First-principles data

We ran PBEsol on ordered Hf₀.₅Ti₀.₅O₂ (No. 5) and found that its shortest interatomic distance is 1.892 Å.